## CsTl(HF2)2 (I422, no. 97)
r2SCAN meta-GGA results
electron density of states mass: 3.7 m_e
effective density of conduction states at 300 K: 1.8e+20 per cm³
distance to the next conduction band: 0.59 eV
hole mass: 1.4 m_e
hole density of states mass: 1.5 m_e
effective density of valence states at 300 K: 4.4e+19 per cm³

## Na2TiTe3O12 (C2/m)
r2SCAN meta-GGA results
nearest neighbours (Te–O): 1.87 Å
nearest neighbours (Ti–O): 1.93 Å
nearest neighbours (Na–O): 2.48 Å

## TiTa3Mn4 (P4/mmm, no. 123)
r2SCAN meta-GGA results
calculated band gap with spin-orbit coupling: 0.00 eV

## Ho6Ni2Ga (Immm)
r2SCAN meta-GGA results
plasma frequency: 1.81 eV
rms Fermi velocity: 1.88 ×10⁵ m/s
resistivity times mean free path: 31.3 ×10⁻¹⁶ Ω m²
lowest plasma frequency: 1.60 eV
highest plasma frequency: 2.05 eV
resistivity times mean free path along best axis: 24.9 ×10⁻¹⁶ Ω m²

## Cu4Zn4Al (I4/mmm, no. 139)
r2SCAN meta-GGA results
interband ε2 (0.5 eV): 44
interband ε2 (0.75 eV): 16
interband ε2 (1 eV): 6.2
interband ε2 (1.25 eV): 4.9
interband ε2 (1.5 eV): 18
interband ε2 (2 eV): 20

## Cd4SiSe6 (Cc)
r2SCAN+rVV10 shifted to the HSE06 gap results
refractive index at 589 nm (at 19° from c): 2.81
refractive index at 589 nm (along b): 2.82
refractive index at 589 nm (at 39° from a): 2.86

## Ag3TiF7 (R3m, no. 160)
r2SCAN meta-GGA results
bulk over shear modulus: 3.72
longitudinal sound speed: 4.07 km/s
transverse sound speed: 1.81 km/s
mean sound speed: 2.04 km/s
Debye temperature: 257 K
minimum lattice thermal conductivity: 0.77 W/(m K)

## Ba4Zn2Ga3 (C2/m, no. 12)
r2SCAN meta-GGA results
electrons per atom (filled shells, Ga 4p): 3.0
band centre from the Fermi level (filled shells, Ga 4p): -2.07 eV

## HfNi5As (P4/mmm, no. 123)
r2SCAN meta-GGA results
mean Bader charge (Hf): 1.62 e
mean Bader charge (Ni): -0.27 e
mean Bader charge (As): -0.28 e

## Mn2(CO3)3 (P1)
r2SCAN+U results
largest spin moment within a sphere: 3.42 μB

## Y3Sc2 (R-3m, no. 166)
r2SCAN meta-GGA results
log moment slope with log volume: 0.52
hydrostatic bulk modulus: 42.2 GPa

## LuRu2Si2 (I4/mmm, no. 139)
r2SCAN meta-GGA results
reflectance (450 nm): 40 %
reflectance (550 nm): 46 %
reflectance (633 nm): 46 %
reflectance (650 nm): 46 %

## Ba2SnSe2S2 (P21/m, no. 11)
r2SCAN+rVV10 results
distance to the next valence band: 0.33 eV

## FrHBr2 (C2/c, no. 15)
r2SCAN+rVV10 results
mean Bader charge (Fr): 0.87 e
mean Bader charge (H): 0.27 e
mean Bader charge (Br): -0.57 e

## CaMnO3 (Cmcm)
r2SCAN+U results
nearest neighbours (Mn–O): 1.90 Å
nearest neighbours (Ca–O): 2.29 Å

## LuCrOS2 (C2/m, no. 12)
r2SCAN meta-GGA results
electron effective mass: 1.40 m_e